First-principles data

Hf4NbWAl6 [C2/m, #12] / PET-OMat-S (machine-learned potential) / shear modulus (Hill average): 43.51 GPa / Young's modulus (Hill average): 116.6 GPa / Poisson's ratio (Hill average): 0.340 / longitudinal speed of sound in a polycrystal: 4.494 km/s / transverse speed of sound in a polycrystal: 2.211 km/s / elastic Debye temperature: 282.5 K
TiWNi2Zn2 [P-3m1] / SevenNet-0 (machine-learned potential) / shear modulus (Hill average): 33.09 GPa / Young's modulus (Hill average): 92.98 GPa / elastic constant C11: 217.4 GPa / elastic constant C12: 120.5 GPa / elastic constant C13: 131.6 GPa / elastic constant C33: 279.5 GPa
Na4ZnAs2 [R-3m, #166] / PET-MAD-S 1.6 (machine-learned potential) / shear modulus (Hill average): 8.92 GPa / Young's modulus (Hill average): 23.76 GPa / elastic constant C11: 45.87 GPa / elastic constant C12: 10.07 GPa / elastic constant C13: 9.83 GPa / elastic constant C33: 61.64 GPa
NaAcTe2 [P63/mmc, #194] / PET-MAD-S 1.6 (machine-learned potential) / shear modulus (Hill average): 9.37 GPa / Young's modulus (Hill average): 25.03 GPa / elastic constant C11: 47.20 GPa / elastic constant C12: 15.72 GPa / elastic constant C13: 13.17 GPa / elastic constant C33: 51.12 GPa